Calculated properties

1. Ba1 Cu2 Si2 Sr1 (11-20) surface in P-3m1, 4.1 Å thick layer: SG4 work function Φ 2.75 eV
2. Cu4 Y1 Zn2 in I4/mmm, neutral antisite yttrium on the copper sublattice (Y_{Cu}), calculated in a cell of 28 atoms: DFT-HSE06 electronic DOS in a window of about ±0.4 eV centered on the Fermi energy 0.319 states/eV per atom
3. Co3 Fe1 Ni3 Pt1 in R-3m, neutral antisite cobalt on the platinum sublattice (Co_{Pt}), calculated in a cell of 32 atoms: DFT-HSE06 electronic DOS in a window of about ±0.4 eV centered on the Fermi energy 0.260 states/eV per atom, spin polarization near the Fermi level -29.07 %, total spin moment m_s of the cell 50.89 Bohr magnetons, maximum site-projected spin moment 3.391 Bohr magnetons
4. hcp elemental silver, palladium at a substitutional site (Pd_{Ag}), 1 in every 36 substituted: DFT-r2SCAN electronic DOS in a window of about ±0.4 eV centered on the Fermi energy 0.281 states/eV per atom
5. Mn1 Pt2 Zr1 (100) surface in I4/mmm, 12.0 Å thick layer: DFT-PBEsol magnetic moment per atom 0.88 μB per atom
6. La1 P2 Rh2 in I4/mmm, neutral rhodium vacancy (V_{Rh}) (5-fold site), 30-atom cell, chemical potentials of the pure elements: DFT-PBEsol formation energy E_f 2.37 eV
7. S1 Se1 Sn1 in P63mc: LAK average electron effective mass 0.37 m_e
8. Al8 Cu2 Mo1 Nb1 in P312, neutral copper vacancy (V_{Cu}) (next to 9 Al and 3 Mo), calculated in a cell of 36 atoms: HSEsol electronic DOS in a window of about ±0.4 eV centered on the Fermi energy 0.410 states/eV per atom